Task: estimate the r²SCAN+D3(BJ)-ATM result for Ba₂ZnF₆ in P-3m1, no. 164.
Answer: formation energy per atom -3.70 eV per atom

Task: estimate the r²SCAN result for PtTiCuAl in P4₂/mmc, no. 131.
Answer: formation energy per atom -0.60 eV per atom